Sn3SSeTe in C2, C2 order with 71% unlike pairs by optB88-vdW => ΔE relative to the Imm2 configuration -3.201 meV/atom
Li2SnTe3 in Cm, Cm order by SCAN (remark: doubtful: it includes the strain energy of another functional's geometry) => ΔE relative to the Imm2 configuration 77.19 meV/atom